Simulation summary

- AgZn₂AlSe₂S₂ [Fmm2, No. 42]: optB86b-vdW formation energy per atom -0.75 eV atom⁻¹
- Sc₄YAlN₆ [Amm2, No. 38]: r²SCAN+rVV10 (remark: doubtful: it includes the strain energy of another functional's geometry) formation energy per atom -2.00 eV atom⁻¹